Calculated properties

amorphous SiO2 with 4.1 OH per nm², tricarbonyl(2,3-dimethylbutadiene)ruthenium adsorbed on a full inhibitor layer of acetic acid (bound by AcOH + OH* → C2H3O2* + H2O; 3.4 per nm²), 1.45 nm² cell, gas at 10 Pa
functional: transition-state theory on ωB97M-V//r²SCAN+rVV10
remark: not checked against measurements; one patch of a glass that a learned potential made; the slab has a lower form; with estimated vibrations
log10 of the equilibrium fractional coverage by the intact molecule at 250 °C, ignoring reactions: -7.3